Calculated properties

With r2SCAN+rVV10, we obtain for CuIn2Te4 (No. 12) a states at the Fermi level of 0.20 per eV per atom.
With r²SCAN, we obtain for Ca6Cu2Ag (No. 71) a states at the Fermi level of 0.78 per eV per atom.
Calculations on HfPd9Sb2 (No. 123) with r²SCAN yield a states at the Fermi level of 0.53 per eV per atom.
With r²SCAN, we obtain for Y5Ru2In (No. 140) a states at the Fermi level of 0.67 per eV per atom.